Computed values

Mo6NiRh intermetallic (space group Pm-3) / DFT (LDA) / calculated band gap: 0.00 eV
HfZr3Se6S2, nanosheet / DFT (LDA) / calculated band gap: 0.32 eV
VSeTe (space group P3m1) / SCAN / calculated band gap: 0.00 eV
GeSiO4 (space group Cmmm), +1.6% biaxial strain in the (001) plane / GW (G0W0@LDA) / calculated band gap: 5.23 eV